We ran r²SCAN on intermetallic La2PdCu3Zn4 (P-4m2) and found that its La 5d PDOS at EF (states/eV/La atom) is 1.46, its La 4f PDOS at EF (states/eV/La atom) is 0.11, its Pd 4d PDOS at EF (states/eV/Pd atom) is 0.16, its Cu 3d PDOS at EF (states/eV/Cu atom) is 0.084 and its Zn 3d PDOS at EF (states/eV/Zn atom) is 0.010.